Computed values

At the PBEsol on HSE06 geometries level, the (F(i)–Vac(Si)) defect complex in 4H-carborundum (4H polytype, charge -1, spin 1, on the hexagonal site of Si, about Cs symmetry, nucleus: C with 4 Si at 1.87 to 1.90 Å, 2.89 Å from the atom with the most spin, mean of 2 alike) shows an isotropic ¹³C hyperfine coupling constant of 7.50 MHz, an anisotropic ¹³C HFC A_aniso (A∥ = A_iso + 2A_aniso) of 1.52 MHz and a N↑ − N↓ in the atom's Voronoi cell of 0.029 electrons.